Calculated properties

With PBEsol, we obtain for tantalum monoxide in Pm-3m a net magnetization of 0.00 μB/atom.
With r²SCAN, we obtain for IrSiP in Pmn21 a net magnetization of 0.00 μB/atom.
Calculations on Tm2GeO5 in Pnma with HSE06 (remark: 4f moments left out) yield a net magnetization of 0.00 μB/atom.
With r²SCAN, we obtain for Cr₈Se₁₃ in C2/m a net magnetization of 1.10 μB/atom.